Rb4Hg2O (space group C2/m)
functional: r²SCAN
atomic volume: 38.9 Å3/atom

monoclinic ordered Ca2Sn0.5Ge0.5Te3 (space group #12)
functional: PBE0
atomic volume: 31.6 Å3/atom